Computed values

| Crystal | Space group | System | Method | Remark | Result | expt. |
|---|---|---|---|---|---|---|
| SnPtTe4 | C2/m | - | PBEsol | - | atomic volume 27.3 Å^3/atom | - |
| Pb5S3Te2(11-20) surface | R-3m | 6.5 Å thick film | PBEsol | - | vacuum work function 4.33 eV | - |
| MgHg3S3O | P3m1 | - | MACE-MPA-0 (machine-learned potential) | - | G_H 12.67 GPa; polycrystalline Young's modulus (Hill) 35.29 GPa; elastic modulus C11 69.50 GPa; elastic modulus C12 46.33 GPa; elastic modulus C13 44.62 GPa; elastic modulus C33 89.09 GPa | - |
| Na4SnS4 | P-421c | (001) surface, 10.4 Å film | LDA | - | ionization potential (IP) 6.09 eV | - |
| copper(110) surface | - | 8.8 Å thick film | WC | doubtful: it includes the strain energy of another functional's geometry | surface energy per unit area 1.84 J m-2 | Cu (fcc, Fm-3m): mean surface energy 1.75 J/m² |
| TaNbW12 | Cmmm | - | r2SCAN | - | ΔH_mix relative to NbW6 (Fmmm) and TaW6 (Fmmm) 0.041 meV per atom | - |
| ScGaO3 | R3c | - | r2SCAN | - | formation energy -2.92 eV atom⁻¹ | - |
| VSn2S6 | C2/m | atomically thin sheet, N = 2 layers | PBE | - | computed band gap 0.00 eV | - |
| YAl2N3 | P21/m | - | HSE06@PBE | - | computed minimum direct band gap 2.765 eV | - |
| CuPt-ordered InGaSb2 | R3m | (11-20) surface, 9.1 Å film | MACE-MPA-0 (machine-learned potential) | - | surface energy per unit area 0.38 J m-2 | - |
| α-cristobalite SiO2 | P41212 | (001) surface, 5.3 Å film | PBEsol | - | E_vac − E_CBM 4.26 eV | SiO2 (amorphous): electron affinity 0.9 eV (300 K, approximate) |
| AuCu3-type ScIn3(111) surface | - | 7.7 Å thick film | PBE | - | vacuum work function 4.02 eV | - |
| Al3SbAs2(11-20) surface | P3m1 | 8.3 Å thick film | HSE06@PBE | - | computed band gap 1.53 eV | - |
| Al2B3N2P3 | Cm | - | PBEsol | - | atomic volume 12.0 Å^3/atom | - |
| Pb5S4Se | C2/m | neutral Pb vacancy (site 1 of 3), 30-atom cell, from the pure elements | PBEsol | - | defect formation energy 2.22 eV | - |
| demicheleite-(I) (bismuth sulfide iodide) | - | (010)-oriented surface, 8.3 Å thick film | LAK | doubtful: it includes the strain energy of another functional's geometry | surface energy per unit area 0.24 J m-2 | - |